Simulation summary

Formula; Symmetry; Method; Longitudinal speed of sound in a polycrystal [km/s]; Transverse speed of sound in a polycrystal [km/s]; Elastic Debye temperature [K]
ordered LiNi2As0.5P1.5; Amm2, No. 38; r²SCAN; 5.729; 2.691; 380.4
VRuAgAu; Pmmm, No. 47; GGA-PBEsol; 4.890; 2.475; 335.6
CaZrZnGa; F-43m, No. 216; MACE-MPA-0 (machine-learned potential); 4.376; 2.429; 294.2
ordered Cs0.75Na0.25Au; Pm-3m, No. 221; PET-MAD-S 1.6 (machine-learned potential); 1.880; 1.028; 98.26
YCuSnSe2S; Cc, No. 9; r²SCAN; 3.476; 1.915; 220.4
MgCdHg2S4; Pm; SOGGA11; 3.579; 1.892; 209.0
MgZrIrCu; F-43m, No. 216; PET-OMat-S (machine-learned potential); 4.472; 2.085; 274.4
Mg6In2N; Fm-3m, No. 225; PET-OMat-S (machine-learned potential); 4.611; 2.443; 301.1